Compound  Space group  System  Method  Remark  Result
h-BN  P63/mmc  Si on B's site next to a vacancy of N, at the measured lattice, charge -1, spin 1/2, about C2 symmetry  r2SCAN on HSE06 geometries  -  total spin-up minus spin-down population of the B atoms 0.44 electrons; total spin-up minus spin-down population of the N atoms 0.18 electrons; total spin-up minus spin-down population of the Si atoms 0.37 electrons
wurtzite GaN  -  fluorine substitutional on nitrogen complexed with a boron substitutional on gallium, spin-1/2 center with charge +1 and roughly C1 symmetry  DD-PBE0 on HSE06 geometries  this charge is never the stable one  total spin-up minus spin-down population of the B atoms 0.01 electrons; total spin-up minus spin-down population of the F atoms 0.12 electrons; total spin-up minus spin-down population of the Ga atoms 0.51 electrons; total spin-up minus spin-down population of the N atoms 0.36 electrons